{"formula": "Cu₂W₄O₁₃", "sg": "P1", "case": "element: Cu, temperature: 600, vacancies: 0", "xc": "PET-MAD corrected by r2SCAN, by classical dynamics", "activation energy of Cu's diffusion in the perfect crystal, in dynamics under a potential corrected by DFT [eV]": 0.43}
{"formula": "Cu₂₉Se₁₆", "sg": "P1̄", "xc": "PET-MAD corrected by r2SCAN, by classical dynamics", "remark": "from a line fitted to a curved Arrhenius plot", "activation energy of Cu's diffusion in the perfect crystal, in dynamics under a potential corrected by DFT [eV]": 0.34}
{"formula": "Cu₇Se₄", "sg": "P3̄m1", "xc": "PET-MAD corrected by r2SCAN, by classical dynamics", "remark": "from a line fitted to a curved Arrhenius plot", "activation energy of Cu's diffusion in the perfect crystal, in dynamics under a potential corrected by DFT [eV]": 0.25}